Simulation summary

Task: estimate the r²SCAN+rVV10 result for the reaction Sc-O + HF → Sc-F + H-O of one molecule with one Sc-O bond in amorphous Sc₂O₃ network (isolated glass, no molecule, typical Sc–O bond 2.04 Å, attacked Sc with 5 O, leaving O bonded to 4 Sc, angles to the bond 88°, 89° and 134°) (remark: a learned potential made the glass).
Answer: Bader effective charge of the Sc being attacked 2.00 e and leaving O Bader charge -1.42 e